First-principles data

At the PBEsol ΔSCF on r2SCAN+rVV10 geometries level, a surface Cu atom (bonded to 9 Cu, and to Si of the adsorbate; level with the adsorbate-free surface's top heavy atom; Cu-Cu 2.48 to 2.55 Å, Cu-adsorbate Si 2.26 Å) beside reacted Si(nPr)Cl3 (split into C3H7Cl2Si (on Cu) and Cl (on Cu)) on bare Cu(111) surface (1.14 nm⁻² coverage) (remark: its lab check passed, but had no case like this; other products may be lower) shows a core-level Cu 2p3/2 binding energy (from the Fermi level, calibrated to one measured line) of 933.22 eV and a core-level Cu 2p3/2 binding-energy shift (relative to the substrate's own line) of 0.41 eV.